diamond cubic Si, point defect Mo_Si, charge -1, spin 1/2, about D2d symmetry, nucleus: Si with 4 Si at 2.35 to 2.36 Å, 4.51 Å from the atom with the most spin, mean of 8 alike; r2SCAN on HSE06 geometries; net spin on the atom (in its Voronoi cell): -0.001 electrons